DFT results

## amorphous oxide with a metal composition of In:Ga:Zn = 1:2:1, O atom (bonded to 1 In, 1 Ga and 1 Zn; 3.58 Å from the defect) at interstitial H (charge -1; as a hydroxyl; nearest metals Zn at 2.3 Å, Ga at 2.6 Å, In at 2.7 Å, In at 2.7 Å and In at 2.8 Å)
HSE06 on r2SCAN geometries results
remark: such values missed their lab check; a learned potential made the glass; metals trap two of the electrons, and in HSE06 such forms are almost never as stable as charge +1; includes a lasting rearrangement of the glass
oxygen-17 quadrupolar coupling C_Q: 2.80 MHz

## amorphous In-Zn-O with In:Zn = 1:2, O atom (bonded to 1 In and 3 Zn at 1.98 to 2.05 Å), quenched, defect-free, sample ID 6
HSE06 on r2SCAN geometries results
remark: such values missed their lab check; a learned potential made the glass
oxygen-17 quadrupolar coupling C_Q: -2.27 MHz

## amorphous In-Zn-O with In:Zn = 2:1, O atom (bonded to 3 In; 3.97 Å from the defect) at an O vacancy (charge +2; the missing O was bonded to 2 In and 1 Zn; nearest metals In at 2.4 Å, Zn at 2.6 Å, In at 2.8 Å, In at 3.0 Å and In at 3.1 Å)
DFT (r2SCAN) results
remark: such values missed their lab check; a learned potential made the glass
oxygen-17 quadrupolar coupling C_Q: 4.53 MHz
electric field gradient asymmetry parameter: 0.71

## amorphous In-Ga oxide (In:Ga = 2:1), O atom (bonded to 2 In and 2 Ga; 2.72 Å from the defect) at an O vacancy (charge 0; the missing O was bonded to 2 In and 2 Ga; nearest metals Ga at 1.6 Å, In at 2.1 Å, Ga at 2.2 Å, In at 2.4 Å and Ga at 3.4 Å)
DFT (r2SCAN) results
remark: such values missed their lab check; a learned potential made the glass; the structure isn't a minimum in HSE06
oxygen-17 quadrupolar coupling C_Q: 4.57 MHz
electric field gradient asymmetry parameter: 0.84

## amorphous Ga-Zn oxide (Ga:Zn = 1:5), O atom (bonded to 1 Ga and 2 Zn; 1.84 Å from the defect) at interstitial H (charge -1; as a hydroxyl; nearest metals Zn at 2.4 Å, Zn at 2.5 Å, Zn at 2.5 Å, Zn at 2.6 Å and Ga at 2.8 Å)
LAK on r2SCAN geometries results
remark: such values missed their lab check; a learned potential made the glass; metals trap two of the electrons, and in HSE06 such forms are almost never as stable as charge +1; includes a lasting rearrangement of the glass
oxygen-17 quadrupolar coupling C_Q: 4.68 MHz

## amorphous Ga-Zn-O with Ga:Zn = 2:1, O atom (bonded to 2 Ga and 1 Zn at 1.80 to 2.00 Å), quenched, defect-free, sample ID 3
DFT (r2SCAN) results
remark: such values missed their lab check; a learned potential made the glass
oxygen-17 quadrupolar coupling C_Q: 5.96 MHz
electric field gradient asymmetry parameter: 0.16

## amorphous oxide with a metal composition of In:Ga:Zn = 2:3:1, O atom (bonded to 3 In and 1 Ga; 2.72 Å from the defect) at interstitial H (charge +1; as a hydroxyl; nearest metals Ga at 2.5 Å, Zn at 2.6 Å, Zn at 2.8 Å, In at 2.9 Å and In at 2.9 Å)
DFT (r2SCAN) results
remark: such values missed their lab check; a learned potential made the glass
oxygen-17 quadrupolar coupling C_Q: 0.70 MHz
electric field gradient asymmetry parameter: 0.67

## amorphous Ga-Zn oxide (Ga:Zn = 1:1), O atom (bonded to 2 Ga and 2 Zn; 2.79 Å from the defect) at interstitial H (charge -1; as H on metal; nearest metals Ga at 1.6 Å, Ga at 2.5 Å, Zn at 2.7 Å, Ga at 2.8 Å and Zn at 3.0 Å)
HSE06 on r2SCAN geometries results
remark: such values missed their lab check; a learned potential made the glass; usually not the lowest form at this charge; includes a lasting rearrangement of the glass; the sign means little, as η is near 1
oxygen-17 quadrupolar coupling C_Q: -3.34 MHz